First-principles data

bare Mo(110) surface versus an amorphous Si3N4 surface with 4.3 NH2 per nm² and 4.3 NH per nm², initial uptake of MoCl5 after the inhibitor butanoic acid (100 Pa; a full layer wherever it stays), under 10 Pa of precursor / transition-state theory on r²SCAN+rVV10 (no better than guessing on published processes) (remark: this method missed its lab check on sticking probabilities; first steps on ideal surfaces, not a film's selectivity; one patch of a glass that a learned potential made; the limits are for a further step that takes 1 s or no time; the slab has a lower form; this approach missed its lab check on selectivity; uptake on Si3N4 is rough) / lower limit of log10 of the uptake rate on Mo(110) over that on Si3N4 (250 °C): 17.2 / upper limit of log10 of the uptake rate on Mo(110) over that on Si3N4 (250 °C): 18.3